First-principles data

Compound & Symmetry & Theory & Result \\
\hline
CdAuLaSb$_{2}$ & #156 & HSE06 & calculated electronic band gap 0.55 eV \\
CuLa & #194 & HSE06 & enthalpy of formation -0.07 eV atom⁻¹ \\